DFT results

| Compound | Theory | Computed least direct gap [eV] |
|---|---|---|
| wurtsalt ZnZrN$_{2}$ | HSE06 hybrid DFT | 3.94 |